Simulation summary

Task: estimate the DFT (r2SCAN) result for KS4SiSr4 (space group Pban).
Answer: cell volume per atom 28.2 Å³/atom